When Ti3ZnN [Pm-3m, No. 221] is calculated with r²SCAN, the shear elastic modulus is 100 GPa and the Young's modulus (Y) is 251 GPa.

When Sc6SeS5 [C2/m, No. 12] is calculated with r²SCAN, the shear elastic modulus is 57 GPa and the Young's modulus (Y) is 143 GPa.

We ran r²SCAN on Ni5Ga6 [P-3m1, No. 164] and found that its shear elastic modulus is 57 GPa and its Young's modulus (Y) is 151 GPa.

When BiAuO2 [P2_1/m, No. 11] is calculated with r²SCAN, the shear elastic modulus is 21 GPa and the Young's modulus (Y) is 57 GPa.

We ran r²SCAN on Mg8Pd40BiSb7 [I4/mmm, No. 139] and found that its shear elastic modulus is 51 GPa and its Young's modulus (Y) is 137 GPa.

When ZnSnAs2 [R3m] is calculated with r2SCAN+rVV10, the shear elastic modulus is 33 GPa and the Young's modulus (Y) is 83 GPa. As measured, ZnSnAs2 (I-42d) has a Young's modulus of 98 GPa.

When Fe7Ga6 [R-3m, No. 166] is calculated with r²SCAN, the shear elastic modulus is 46 GPa and the Young's modulus (Y) is 123 GPa.

When Sr7Mn4O15 [P2_1/c, No. 14] is calculated with r2SCAN+U, the shear elastic modulus is 67 GPa and the Young's modulus (Y) is 168 GPa.